Computed values

## Si, Pt$_{\mathrm{Si}}$–In$_{\mathrm{Si}}$, total spin moment of 1 μB in the 0 charge state and 0 μB in the -1 charge state
DD-r²SCAN results
remark: such values missed their lab check
emission bandwidth at 0 K for electron capture by a center of charge 0: 0.10 eV
emission bandwidth at 0 K for hole capture by a center of charge -1: 0.09 eV

## bare Pt(111) substrate, ordered monolayer of the phosphonic acid C4H11O3P (R-PO(OH)2 → RPO3H* + ½ H2, R = butyl)
optB88-vdW on rev-vdW-DF2 geometries results
remark: not checked against measurements; a small difference, which magnifies errors; at one density or more, includes a rearrangement of the surface
reaction energy per additional molecule as coverage goes from 4.28 to 5.00 nm⁻² (negative if favourable): -1.6 eV

## alpha-cristobalite SiO$_{2}$ (101) surface carrying 4.9 × 10¹⁴ single silanols/cm², band of the bend of OH bonded to Si (2 modes per cell) at the reacting site after the step Hf-O-H* + GaMe3 → Hf-O-GaMe2* + CH4 (earlier: HfCl4 binds at O-H and loses Cl as HCl, then H2O replaces the grafted group's Cl with OH, releasing HCl (three times)), 1.6 nm² surface cell
GGA-PBEsol results
remark: not checked against measurements; the product may have lower forms; rough, from few k-points
total in-plane IR intensity per cell (both components added): 27 km/mol

## amorphous indium gallium oxide with an atomic In:Ga ratio of 3:1, O atom (bonded to 2 In and 1 Ga; 3.01 Å from the defect) at interstitial H (charge +1; as a hydroxyl; nearest metals Ga at 2.4 Å, In at 2.6 Å, In at 2.7 Å, In at 3.4 Å and In at 3.6 Å)
LAK on r²SCAN geometries results
remark: such values missed their lab check; a learned potential made the glass
¹⁷O C_Q: 5.57 MHz

## clean TiO$_{2}$-terminated tetragonal SrTiO$_{3}$(001) surface after substitution of 2.5 O nm⁻² by 2 Br each, 1.21 nm² supercell
rev-vdW-DF2//r²SCAN+rVV10 results
remark: a rebuilt layer, which a real surface needn't reach
shift of the vacuum level from the unmodified surface, relative to the potential deep in the slab: 1.32 eV

## clean rutile-SnO$_{2}$(110) slab, C atom (in C2H3O2; bonded to 2 O and C) of reacted acetic acid (split into C2H3O2 (on Sn) and H (on O)), surface concentration Γ = 0.78 nm⁻²
HSE06 ΔSCF on r²SCAN+rVV10 geometries results
remark: its lab check passed, but had no case like this; other products may be lower; less sure, as electrons probably drifted into a level that the hole pulls down
binding energy E$_{b}$ of the carbon 1s level with respect to the vacuum level of the surface without adsorbates (calibrated to one measured line): 295.65 eV

## polar Pca2_1 Hf$_{0.5}$Zr$_{0.5}$O$_{2}$(001) slab between the O faces of two IrO$_{2}$(100) electrodes shorted together, 8 cation planes thick, ordered alloy, rutile IrO2 strained to fit the film, abrupt single-domain model, polarization counted from cubic fluorite, with 1/2 O added for each outermost cation at its top interface, polarized toward the top interface
TASK on r²SCAN+rVV10 geometries results
remark: not checked against measurements; an electrode reconstructed; the reference film became distorted at an interface
shift in the top-electrode electron injection barrier, referenced to the stoichiometric interface: 2.87 eV

## amorphous ZnSnO3, reaction Sn-O + HF → Sn-F + H-O of one molecule with one Sn-O bond, mean over 3 typical bonds
rev-vdW-DF2 on r²SCAN+rVV10 geometries results
remark: the same calculation in r2SCAN+rVV10 missed its lab check on reaction energies; a learned potential made the glass; the search is unsure in glasses with a metal; many such bonds gave no path; at some sites the attacked bond doesn't fully break; at some sites it includes a lasting rearrangement of the glass
overall reaction energy from the free gas molecule and guest-free glass to the product (negative if downhill): -0.12 eV

## (0001)-oriented wurtzite Al$_{0.67}$Sc$_{0.33}$N between shorted (110)-oriented molybdenum electrodes, 8 cation planes thick, ordered alloy with zigzag chains of the rarer cation, bcc Mo strained to fit the film, single domain, with Y in place of all the outermost cations at its top interface, polarized away from the top interface, planes counted from the interface that the polarization points away from
r²SCAN+rVV10 results
remark: not checked against measurements
average atoms-in-molecules (AIM) charge per cation in cation layer 1: 1.63 e
average atoms-in-molecules (AIM) charge per cation in cation layer 2: 2.17 e
average atoms-in-molecules (AIM) charge per cation in cation layer 3: 2.22 e
average atoms-in-molecules (AIM) charge per cation in cation layer 4: 2.23 e
average atoms-in-molecules (AIM) charge per cation in cation layer 5: 2.22 e
average atoms-in-molecules (AIM) charge per cation in cation layer 6: 2.22 e

## gas-phase ligand-exchange reaction RhHF$_{5}$ + SiH$_{4}$ → RhH$_{2}$F$_{4}$ + SiH$_{3}$F
CCSD(T)//ωB97X-D3(BJ) results
remark: not checked against measurements; a large T1 diagnostic; a species has a lower, rearranged form; a species is a high-lying quartet, not what would really form
heat of reaction ΔH at 298 K: -226.1 kJ mol⁻¹

## amorphous InGaZnO_x (In/Ga/Zn molar ratio 3/1/1), O atom (bonded to 2 In and 2 Zn at 2.00 to 2.27 Å), no defects, quench #5
HSE06 on r²SCAN geometries results
remark: such values missed their lab check; a learned potential made the glass
¹⁷O C_Q: 2.91 MHz

## gas-phase reaction GeCl$_{4}$ + CH$_{3}$SH → GeCl$_{3}$SCH$_{3}$ + HCl
transition-state theory with Eckart tunneling on ωB97M-V//ωB97X-D3(BJ) results
remark: this method missed its lab check on rates
log10 of the bimolecular rate constant in cm³/(molecule·s) at 100 °C (high-pressure limit): -28.2
log10 of the bimolecular rate constant in cm³/(molecule·s) at 200 °C (high-pressure limit): -25.2
log10 of the bimolecular rate constant in cm³/(molecule·s) at 300 °C (high-pressure limit): -23.3
log10 of the bimolecular rate constant in cm³/(molecule·s) at 400 °C (high-pressure limit): -21.8